With DFT-PBEsol, we obtain for tetragonal CaZn2In (P4/mmm, no. 123) a lowest optical phonon at the zone centre (negative if imaginary) of 49.84 cm⁻¹.
With DFT-r2SCAN, we obtain for In4Sb3Bi (P-43m) (+3% biaxial strain in the (001) plane) a lowest optical phonon at the zone centre (negative if imaginary) of 34.24 cm⁻¹.
With DFT-PBEsol, we obtain for orthorhombic YWN3 (Ama2, no. 40) a lowest optical phonon at the zone centre (negative if imaginary) of 67.01 cm⁻¹, a mean electronic relative permittivity of 7.532 and a long-wavelength refractive index (mean over directions) of 2.744.
With DFT-PBEsol, we obtain for tetragonal Nb2PtNi (P4/mmm, no. 123) a lowest optical phonon at the zone centre (negative if imaginary) of 121.9 cm⁻¹, a resistivity from phonons at 300 K (in the basal plane) of 11.78 μΩ cm, a resistivity from phonons at 300 K (along c) of 9.497 μΩ cm, an electron-phonon coupling constant λ of 0.382 and an electrons' mean free path at 300 K of 7.544 nm.